Compound, Symmetry, Functional, Volume [Å³ per atom]
monoclinic Sr₂Hg₂InGa₅, "C2, monoclinic", GAM, 26